WC run on tetragonal In3AgAs2Se2 (P-4m2) finished: average volume per atom = 27.8 Å^3/atom
DFT-r2SCAN run on orthorhombic AlCuSTe (I212121) finished: a-axis length = 5.676 Å, b lattice parameter = 5.692 Å, cell parameter along the c axis = 11.19 Å, density ρ = 4.597 g/cm3, nearest-neighbor distance averaged over all atoms = 2.387 Å
DFT-PBEsol run on monoclinic SnAg5 (C2), (100) plane strained biaxially by -3% finished: lowest optical phonon frequency at Γ (imaginary shown as negative) = 68.94 cm^-1
LAK run on trigonal PbCdSeTe (P3m1) (remark: doubtful: it includes the strain energy of another functional's geometry) finished: ΔE_f = -0.54 eV per atom
DFT-PBEsol run on hexagonal InAuTi (P63/mmc) finished: density of states within about 0.2 eV of the Fermi energy = 0.937 states/eV per atom, polycrystalline shear modulus in the Voigt-Reuss-Hill approximation = 46.14 GPa, aggregate Young's modulus Y (VRH) = 123.8 GPa, second-order elastic constant C11 = 217.0 GPa, second-order elastic constant C12 = 131.9 GPa, second-order elastic constant C13 = 72.65 GPa
DFT-PBEsol run on CsRbK2Cl4 (P2/m) finished: ΔE_f = -1.99 eV per atom
WC run on defect stannite ZnGa2Se4 (I-42m) finished: ΔE_f = -0.62 eV per atom
DFT-PBEsol run on tetragonal TiSiO4 (I-4), (001) plane strained biaxially by +1.5% finished: average volume per atom = 20.6 Å^3/atom
DFT (LDA) run on cubic YOH (F-43m) finished: ΔE_f = -2.56 eV per atom
DFT-PBEsol run on IrCoCuAl (F-43m) finished: density of states within about 0.2 eV of the Fermi energy = 1.044 states/eV per atom, mean magnitude of the group velocity on the Fermi surface = 2.736 10⁵ m/s, degree of spin polarisation around E_F = -60.42 %, polycrystalline shear modulus in the Voigt-Reuss-Hill approximation = 78.52 GPa, aggregate Young's modulus Y (VRH) = 210.0 GPa, second-order elastic constant C11 = 256.0 GPa
MACE-MPA-0 (machine-learned potential) run on trigonal Al2VTi3C2 (P3m1) finished: ΔE_f = -0.69 eV per atom
optB86b-vdW run on cubic Pt6Y2B (Fm-3m) (remark: doubtful: it includes the strain energy of another functional's geometry) finished: ΔE_f = -0.99 eV per atom
DFT-PBEsol run on tetragonal InScN2 (P-4m2) finished: average volume per atom = 14.8 Å^3/atom
DFT-HSE06 run on cubic GaPt3 (Pm-3m), lattice fixed to that of Pt3Sn finished: density of states within about 0.2 eV of the Fermi energy = 0.636 states/eV per atom, mean magnitude of the group velocity on the Fermi surface = 3.887 10⁵ m/s
r2SCAN+rVV10 run on orthorhombic SnTi2 (Cmmm) finished: ΔE_f = -0.37 eV per atom
RS-DDH run on zinc-blende GaN, -3% biaxial strain parallel to (110), zero out-of-plane strain finished: calculated smallest direct gap = 3.474 eV [experimental value: unstrained GaN (zincblende, F-43m): band gap = 3.23 eV (298 K)]